Computed values

When K$_{2}$BaMnBr$_{6}$ (space group P2$_{1}$/c, #14) is calculated with r2SCAN+U+rVV10, the V/N is 33.6 Å³/atom. We ran DFT-r2SCAN on Li$_{4}$AgU$_{3}$S$_{8}$ (space group R$\bar{3}$m, #166) and found that its V/N is 20.6 Å³/atom. We ran r2SCAN+rVV10 on K4LiCe3S8 (space group R-3m) and found that its V/N is 26.3 Å³/atom. When MoMnSb (space group F-43m) is calculated with DFT-r2SCAN, the V/N is 17.0 Å³/atom. We ran DFT-r2SCAN on LaNi$_{2}$Al$_{2}$ (space group Fddd, #70) and found that its V/N is 18.0 Å³/atom. We ran DFT-r2SCAN on Sc$_{2}$Pd$_{5}$Ag (space group Pbam, #55) and found that its V/N is 15.9 Å³/atom. When Mn$_{2}$FeSe$_{4}$ (space group C2/m, #12) is calculated with DFT-r2SCAN, the V/N is 19.9 Å³/atom. We ran DFT-r2SCAN on Ag$_{4}$Au$_{3}$Zn (space group C2/m, #12) and found that its V/N is 17.0 Å³/atom. When Sr$_{2}$CaSnTe$_{4}$ (space group P2/m, #10) is calculated with r2SCAN+rVV10, the V/N is 34.7 Å³/atom. When BaOsO$_{4}$I (space group C2/m, #12) is calculated with r2SCAN+rVV10, the V/N is 22.6 Å³/atom. We ran DFT-r2SCAN on TaNi9Sn2 (space group P4/mmm) and found that its V/N is 12.4 Å³/atom. We ran DFT-r2SCAN on Nb$_{14}$FeIr (space group P4/mmm, #123) and found that its V/N is 17.2 Å³/atom. We ran DFT-r2SCAN on ScMg$_{3}$Cu$_{8}$ (space group P3m1, #156) and found that its V/N is 14.2 Å³/atom. When SrCa$_{2}$Cu$_{2}$ (space group P4/mbm, #127) is calculated with DFT-r2SCAN, the V/N is 28.0 Å³/atom. We ran DFT-r2SCAN on Ba$_{8}$PtAgAu$_{2}$ (space group P2/m, #10) and found that its V/N is 48.5 Å³/atom. We ran r2SCAN+U+rVV10 on NaFe$_{3}$Cl$_{9}$ (space group Cc, #9) and found that its V/N is 27.8 Å³/atom. We ran DFT-r2SCAN on In12Ga3Sn (space group Pmmm) and found that its V/N is 24.9 Å³/atom. We ran DFT-r2SCAN on Ba$_{2}$SrAg$_{3}$ (space group P4/mmm, #123) and found that its V/N is 32.5 Å³/atom. We ran r2SCAN+rVV10 on RbPdP (space group C2/m, #12) and found that its V/N is 27.8 Å³/atom. We ran DFT-r2SCAN on Zr2TiNbO (space group P4/mmm) and found that its V/N is 16.8 Å³/atom. When BaSc2Bi2O (space group P4/mmm) is calculated with r2SCAN+rVV10, the V/N is 25.8 Å³/atom. When RbGa$_{2}$Br$_{8}$ (space group C2/m, #12) is calculated with r2SCAN+rVV10, the V/N is 33.9 Å³/atom. When YSc$_{5}$ (space group Cm, #8) is calculated with DFT-r2SCAN, the V/N is 26.4 Å³/atom. When Ti$_{3}$In$_{3}$Al$_{2}$ (space group P$\bar{6}$2m, #189) is calculated with DFT-r2SCAN, the V/N is 18.6 Å³/atom.